We ran PET-OMat-S (machine-learned potential) on a neutral Rb vacancy in Rb2SrCdAs2 (space group P-4m2) (24-atom cell, from the pure elements) and found that its formation enthalpy is 1.5 eV. When a neutral Y antisite on the Sc site in YScPd2 (space group Fm-3m) (vs. pure elements, 32 atoms/cell) is calculated with PBEsol, the formation enthalpy is 0.0 eV. When a neutral missing As atom (4-fold site) in CsMg2Cd2As3 (space group Pmmm) (vs. pure elements, 32 atoms/cell) is calculated with vdW-DF3-opt1 (remark: doubtful: it includes the strain energy of another functional's geometry), the formation enthalpy is 2.0 eV. We ran r2SCAN on a neutral Mo antisite on the Ta site in Zr2Ta2MoC5 (space group C2/m) (vs. pure elements, 30 atoms/cell) and found that its formation enthalpy is 1.6 eV. When a neutral missing C atom (site 3 of 3) in NbSi4C5 (space group I-4m2) (vs. pure elements, 50 atoms/cell) is calculated with HSE06 (remark: doubtful: it includes the strain energy of another functional's geometry), the formation enthalpy is 0.1 eV. When a neutral Ta antisite on the Nb site in Ta2NbW3 (space group Cmmm) (vs. pure elements, 36 atoms/cell) is calculated with r2SCAN+SOC (remark: doubtful: it includes the strain energy of another functional's geometry), the formation enthalpy is -0.1 eV. We ran PBEsol on a neutral F interstitial in Sc2IrO6 (space group P42/mnm) (36-atom cell, from the pure elements) and found that its formation enthalpy is -0.8 eV. When a neutral Sn antisite on the Pt site in Ta6PtSn (space group Pm-3) (vs. pure elements, 32 atoms/cell) is calculated with r2SCAN, the formation enthalpy is 1.1 eV. We ran r2SCAN on a neutral Y interstitial in YLuSc2O6 (space group R3) (vs. pure elements, 40 atoms/cell) and found that its formation enthalpy is 5.2 eV. We ran optB88-vdW on a neutral Ir interstitial in Y4Ir4Ga (space group C2/m) (vs. pure elements, 27 atoms/cell) (remark: doubtful: it includes the strain energy of another functional's geometry) and found that its formation enthalpy is 1.5 eV. We ran revTPSS on the neutral B interstitial in Ta2CN (space group P-6m2) (vs. pure elements, 32 atoms/cell) (remark: doubtful: it includes the strain energy of another functional's geometry) and found that its formation enthalpy is -1.9 eV. We ran r2SCAN+D3(BJ)-ATM on a neutral P antisite on the Ge site in a sheet of germanium phosphide (supercell size: 48 atoms, chemical potential limit: P-rich) and found that its formation enthalpy is 1.3 eV.